Simulation summary

According to DFT-PBEsol, Ga2AlBSb4 [P-42m] has an elastic stiffness c44 of 44.25 GPa, a Poisson's ratio (Voigt–Reuss–Hill average) of 0.255, an empirically predicted hardness H_V of 5.414 GPa, a longitudinal sound speed in the polycrystalline material of 4.518 km/s, a speed of sound (shear waves, polycrystal) of 2.591 km/s and a Debye characteristic temperature from elastic data of 289.9 K.
At the PET-OMat-S (machine-learned potential) level, MoIrGeSi [P4mm] shows an elastic stiffness c44 of 45.27 GPa, a Poisson's ratio (Voigt–Reuss–Hill average) of 0.391, a longitudinal sound speed in the polycrystalline material of 4.873 km/s, a speed of sound (shear waves, polycrystal) of 2.058 km/s and a Debye characteristic temperature from elastic data of 285.4 K.